Simulation summary

According to r²SCAN+U, a (0001) slab of SrNi2(AsO4)2 [R-3, #148] has a surface energy of 0.50 J/m².

At the r²SCAN+rVV10 level, a (0001) slab of Bi4GeTe7 [P-3m1, #164] shows a surface energy of 0.16 J/m².

According to r²SCAN, Pd4Au4Cd [I4/mmm, #139] has a bulk modulus of 159 GPa.

At the GW (G₀W₀@r²SCAN) level, ZrOS [P213] shows a calculated band gap of 3.81 eV.